Simulation summary

InY2AlN4 (P-4m2) by r2SCAN => density 5.226 g/cm3, average nearest-neighbor distance 2.122 Å, a 3.728 Å, c 8.590 Å, avg. NN distance at the Y site (4 neighbors) 2.253 Å
triclinic Ca2MgH4Sb2O10 (P-1) by PBEsol => density 3.909 g/cm3, average nearest-neighbor distance 1.635 Å, a 5.794 Å, b 6.132 Å, c 7.452 Å, avg. NN distance at the Sb site (4 neighbors) 1.916 Å
Ga3AlSb4 (Cc) by PBEsol => density 5.223 g/cm3, average nearest-neighbor distance 2.649 Å, a 15.01 Å, b 8.664 Å, c 7.502 Å, lattice parameter β (conventional cell) 109.5 degrees
trigonal InGa2As3 (P3m1) by PBEsol => density 5.406 g/cm3, average nearest-neighbor distance 2.484 Å, a 4.091 Å, c 20.31 Å, avg. NN distance at the As site (4 neighbors) 2.518 Å
tetragonal MgCu2 (I4/mmm), -1.5% [100] uniaxial strain by PBE => density 5.802 g/cm3, average nearest-neighbor distance 2.602 Å, minimum first-shell coordination distance d_min of Cu 2.539 Å, average lateral strain 0.869 %; vs measured: unstrained MgCu2 (Fd-3m): density 5.76 g/cm³ (single crystal, 298 K)
AgCuMn2Sb2 (P-4m2) by PBEsol => density 8.255 g/cm3, average nearest-neighbor distance 2.699 Å, a 3.950 Å, c 6.767 Å, average distance from the Sb site to its first coordination shell 2.652 Å
monoclinic InGaAl2P4 (Pm) by r2SCAN => density 3.482 g/cm3, average nearest-neighbor distance 2.382 Å, a 6.463 Å, b 3.924 Å, c 13.63 Å, lattice parameter β (conventional cell) 90.00 degrees
Ba2TiPbO6 (P4/mmm) by PBEsol => density 7.317 g/cm3, average nearest-neighbor distance 2.180 Å, a 4.149 Å, c 8.249 Å, avg. NN distance at the Pb site (6 neighbors) 2.121 Å
hexagonal YNi3GaBi (P-6m2) by PBEsol => density 9.033 g/cm3, average nearest-neighbor distance 2.569 Å, a 5.456 Å, c 3.876 Å, avg. NN distance at the Ni site (8 neighbors) 2.614 Å
monoclinic Ge4WZrO8 (P2/m) by PBEsol => density 5.988 g/cm3, average nearest-neighbor distance 1.954 Å, a 7.061 Å, b 2.966 Å, c 9.183 Å, lattice parameter β (conventional cell) 90.41 degrees
rhombohedral Sc2Ag5Al (R-3m) by PBE => density 7.408 g/cm3, average nearest-neighbor distance 2.835 Å, a 4.701 Å, c 23.05 Å, avg. NN distance at the Sc site (14 neighbors) 3.072 Å
Ta2Se5 (Cmmm) by r2SCAN => density 6.309 g/cm3, average nearest-neighbor distance 2.501 Å, a 5.129 Å, b 15.61 Å, c 4.975 Å, average distance from the Se site to its first coordination shell 2.541 Å
orthorhombic ZrSiO4 (P21212) by r2SCAN => density 5.044 g/cm3, average nearest-neighbor distance 1.810 Å, a 4.502 Å, b 4.955 Å, c 5.409 Å, avg. NN distance at the Si site (6 neighbors) 1.853 Å; vs measured: ZrSiO4 (phase not stated): density 4.5 g/cm³ (288 to 298 K)
monoclinic Mg2ZnPb2 (P2/c) by PBEsol => density 7.009 g/cm3, average nearest-neighbor distance 2.821 Å, a 6.460 Å, b 6.219 Å, c 6.950 Å, lattice parameter β (conventional cell) 116.3 degrees
tetragonal K3Cd2Cl7 (I4/mmm) by PBE => density 2.711 g/cm3, average nearest-neighbor distance 2.777 Å, a 5.279 Å, c 25.94 Å, avg. NN distance at the Cd site (6 neighbors) 2.632 Å
rhombohedral Mg4SnSeTe4 (R3m) by PBEsol => density 5.170 g/cm3, average nearest-neighbor distance 2.918 Å, a 4.182 Å, c 51.24 Å, avg. NN distance at the Mg site (6 neighbors) 2.935 Å
cubic Ag2AuBi (F-43m) by r2SCAN => density 12.45 g/cm3, average nearest-neighbor distance 2.998 Å, a 6.923 Å, avg. NN distance at the Ag site (8 neighbors) 2.998 Å
SnCdS2 (Cm) by PBE+D3(BJ) => density 5.563 g/cm3, average nearest-neighbor distance 2.566 Å, a 11.88 Å, b 3.931 Å, c 3.970 Å, lattice parameter β (conventional cell) 108.0 degrees
hexagonal WC2 (P6422) by PBE => density 12.88 g/cm3, average nearest-neighbor distance 2.162 Å, a 4.114 Å, c 5.484 Å, avg. NN distance at the C site (10 neighbors) 2.294 Å
cubic CrGa2O4 (Fd-3m) by PBE (remark: not the ground state) => density 5.449 g/cm3, average nearest-neighbor distance 2.033 Å, a 8.540 Å, avg. NN distance at the Cr site (4 neighbors) 2.033 Å
trigonal ordered Cd0.5Hg0.5Te (P3m1) by PBEsol => density 6.846 g/cm3, average nearest-neighbor distance 2.816 Å, a 4.596 Å, c 7.533 Å, avg. NN distance at the Hg site (4 neighbors) 2.821 Å
cubic BaSb2 (Pa-3) by PBEsol => density 4.823 g/cm3, average nearest-neighbor distance 2.927 Å, a 8.065 Å, shortest distance between barium and a neighbouring atom 3.439 Å
tetragonal InAlNSb (P-4m2) by r2SCAN => density 5.643 g/cm3, average nearest-neighbor distance 2.240 Å, a 3.631 Å, c 12.39 Å, avg. NN distance at the N site (4 neighbors) 2.072 Å
trigonal CoNi3Si2 (P-3m1) by PBE => density 7.395 g/cm3, average nearest-neighbor distance 2.333 Å, a 3.890 Å, c 4.988 Å, avg. NN distance at the Co site (14 neighbors) 2.552 Å